Li3IrO4 (Cmmm)
functional: OFR2
remark: not the ground state
volume: 9.0 Å³ per atom

trigonal Ga$_2$Au$_3$ (P$\bar{3}$m1, No. 164)
functional: HSE06
calculated bandgap energy: 0.00 eV

rhombohedral ZrCaN$_2$ (R$\bar{3}$m, No. 166), +1% biaxial strain in the (0001) plane, other dimensions held
functional: r²SCAN
mean nearest-neighbour distance: 2.333 Å
shortest Ca nearest-neighbour distance: 2.513 Å
largest Ca–ligand distance in the first coordination shell: 2.513 Å

ScAuS2 (R3m)
functional: PBEsol
conduction-band effective mass: 0.42 m0

rhombohedral ZnPbS$_2$ (R$\bar{3}$m, No. 166)
functional: LDA
bulk modulus: 83 GPa

CaAsN (P21/m)
functional: HSE06
G$_{VRH}$: 37.30 GPa
Young's modulus (Voigt–Reuss–Hill average): 94.26 GPa
VRH Poisson's ratio: 0.264
longitudinal wave speed c$_L$ in a polycrystal: 5.460 km s⁻¹
polycrystalline transverse sound velocity: 3.093 km s⁻¹
Debye temperature from elastic constants: 388.5 K

rhombohedral SnCu$_2$Ca (R$\bar{3}$m, No. 166)
functional: PBEsol
min. optical phonon freq. at Γ (imag. as negative): 45.11 cm⁻¹
300 K lattice-scattering resistivity in the basal plane: 14.30 uOhm cm
c-axis ρ$_e$-ph at 300 K: 46.87 uOhm cm
EPC constant λ: 0.367
mean free path of electrons at 300 K: 10.14 nm

orthorhombic PdPt$_5$ (Cmmm, No. 65)
functional: HSE06
calculated bandgap energy: 0.00 eV

hexagonal InScS$_2$ (P6$_3$/mmc, No. 194)
functional: PBEsol
calculated bandgap energy: 0.28 eV

AuAl (Pnma)
functional: vdW-DF
min. optical phonon freq. at Γ (imag. as negative): 39.62 cm⁻¹

tetragonal BiTe$_3$ (P4/mmm, No. 123)
functional: LDA
mean Fermi speed: 11.95 10⁵ m/s

tetragonal CaNaAsO$_4$ (I$\bar{4}$, No. 82)
functional: PBEsol
bulk modulus: 38 GPa

hexagonal Mo₄ZnGaC₂ (#187)
functional: LDA
volume: 12.7 Å³ per atom

trigonal ZnMg$_2$O$_3$ (P3m1, No. 156)
functional: SCAN
remark: doubtful: the cell isn't fully relaxed
calculated bandgap energy: 2.48 eV

orthorhombic AgScSrTe$_3$ (Cmcm, No. 63)
functional: r2SCAN+D3(BJ)
remark: doubtful: it includes the strain energy of another functional's geometry
heat of formation: -1.29 eV atom⁻¹

θ-alumina (C2/m, No. 12), -1% biaxial strain in the (001) plane
functional: LDA
E$_{strain}$: 2.424 meV atom⁻¹
mean in-plane stress σ$_∥$ (positive = tensile): -3.848 GPa

Ta2Cu3IrAl2 (P4mm)
functional: HSE06
density of states within about 0.2 eV of the Fermi energy: 0.370 states/eV per atom

trigonal Al$_3$N$_2$P (P3m1, No. 156)
functional: SevenNet-l3i5 (machine-learned potential)
min. optical phonon freq. at Γ (imag. as negative): 52.83 cm⁻¹

monoclinic Si$_2$GeAl (Cm, No. 8), on the lattice of Si2GeSn
functional: r²SCAN
calculated bandgap energy: 0.00 eV

cubic SnHf$_3$O$_8$ (P$\bar{4}$3m, No. 215)
functional: r²SCAN
min. optical phonon freq. at Γ (imag. as negative): 111.9 cm⁻¹

hexagonal Ga$_2$NiHf$_6$ (P$\bar{6}$2m, No. 189)
functional: PBEsol
heat of formation: -0.41 eV atom⁻¹

YZr2Ni (P4mm)
functional: MACE-MPA-0 (machine-learned potential)
G$_{VRH}$: 34.69 GPa
Young's modulus (Voigt–Reuss–Hill average): 90.86 GPa
elastic stiffness constant C$_{11}$: 154.3 GPa
elastic stiffness constant C$_{12}$: 46.48 GPa
elastic stiffness constant C$_{13}$: 54.93 GPa
elastic stiffness constant C$_{33}$: 104.1 GPa

trigonal MgLiKTe$_2$ (P3m1, No. 156)
functional: WC
conduction-band effective mass: 0.20 m0

tetragonal Ga$_2$InSb$_3$ (I$\bar{4}$m2, No. 119), at 1 GPa
functional: r2SCANh
calculated bandgap energy: 0.67 eV